- BaNa2S2 (P-3m1), (11-20) surface, 11.4 Å film: DFT-PBEsol specific surface energy 0.55 J/m2
- PtNiO<sub>4</sub> (#12): PBE+D3(BJ) calculated lowest direct bandgap 0.472 eV